First-principles data

Task: estimate the r2SCAN+SOC result for holes in ZnAl10O16 (space group R3m) (remark: The holes are so heavy that they may hop rather than move in bands, which the calculation assumes).
Answer: Seebeck coefficient at 600 K (doping 1e+18 per cm³) 811 μV/K, Seebeck coefficient at 600 K (doping 1e+19 per cm³) 613 μV/K, Seebeck coefficient at 600 K (doping 1e+20 per cm³) 414 μV/K and Seebeck coefficient at 600 K (doping 1e+21 per cm³) 215 μV/K

Q: What does r2SCAN+SOC give for holes in the valence band of Pb3Ga3Ge2SbO14 (space group P321)?
A: The Seebeck coefficient at 600 K (doping 1e+18 per cm³) is 699 μV/K, the Seebeck coefficient at 600 K (doping 1e+19 per cm³) is 500 μV/K, the Seebeck coefficient at 600 K (doping 1e+20 per cm³) is 303 μV/K and the Seebeck coefficient at 600 K (doping 1e+21 per cm³) is 115 μV/K.

Task: estimate the HSE06+SOC result for conduction-band electrons in Na2BeF4 (space group P21/c).
Answer: Seebeck coefficient at 600 K (doping 1e+18 per cm³) -522 μV/K, Seebeck coefficient at 600 K (doping 1e+19 per cm³) -326 μV/K and Seebeck coefficient at 600 K (doping 1e+20 per cm³) -145 μV/K

Q: What does r2SCAN+SOC give for conduction-band electrons in LiBeP (space group P4/nmm)?
A: The Seebeck coefficient at 600 K (doping 1e+18 per cm³) is -478 μV/K, the Seebeck coefficient at 600 K (doping 1e+19 per cm³) is -284 μV/K, the Seebeck coefficient at 600 K (doping 1e+20 per cm³) is -123 μV/K and the Seebeck coefficient at 600 K (doping 1e+21 per cm³) is -104 μV/K.

Q: What does r2SCAN+SOC give for conduction-band electrons in CaAg2F8 (space group I422)?
A: The Seebeck coefficient at 600 K (doping 1e+18 per cm³) is -797 μV/K, the Seebeck coefficient at 600 K (doping 1e+19 per cm³) is -599 μV/K, the Seebeck coefficient at 600 K (doping 1e+20 per cm³) is -401 μV/K and the Seebeck coefficient at 600 K (doping 1e+21 per cm³) is -207 μV/K.

Task: estimate the r2SCAN+SOC result for holes in the valence band of La2OSeF2 (space group R-3m).
Answer: Seebeck coefficient at 600 K (doping 1e+18 per cm³) 629 μV/K, Seebeck coefficient at 600 K (doping 1e+19 per cm³) 432 μV/K, Seebeck coefficient at 600 K (doping 1e+20 per cm³) 240 μV/K and Seebeck coefficient at 600 K (doping 1e+21 per cm³) 96 μV/K

Q: What does r2SCAN+SOC give for holes in the valence band of Fe2P-type Pd2Si (remark: The undoped crystal's own electrons and holes change the coefficient by 10 μV/K or more up to 10²¹ per cm³ at 300 K, up to 10²¹ at 600 K and up to 10²¹ at 900 K, and the second set's often at heavier doping and lower temperature too. Those values hang on the overlap, and on giving electrons and holes the same relaxation time. HSE06 gives these bands no gap)?
A: The Seebeck coefficient at 600 K (doping 1e+18 per cm³) is 11 μV/K, the Seebeck coefficient at 600 K (doping 1e+19 per cm³) is 11 μV/K, the Seebeck coefficient at 600 K (doping 1e+20 per cm³) is 11 μV/K and the Seebeck coefficient at 600 K (doping 1e+21 per cm³) is 10 μV/K.

Task: estimate the r2SCAN+SOC result for conduction-band electrons in Zr2Ni2GaBi (space group I-42d) (remark: The undoped crystal's own electrons and holes change the coefficient by 10 μV/K or more up to 10¹⁸ per cm³ at 600 K and up to 10¹⁹ at 900 K, and the second set's often at heavier doping and lower temperature too. Those values hang on the gap, and on giving electrons and holes the same relaxation time. HSE06 gives these bands a gap of 0.60 eV).
Answer: Seebeck coefficient at 600 K (doping 1e+18 per cm³) -486 μV/K, Seebeck coefficient at 600 K (doping 1e+19 per cm³) -456 μV/K, Seebeck coefficient at 600 K (doping 1e+20 per cm³) -265 μV/K and Seebeck coefficient at 600 K (doping 1e+21 per cm³) -99 μV/K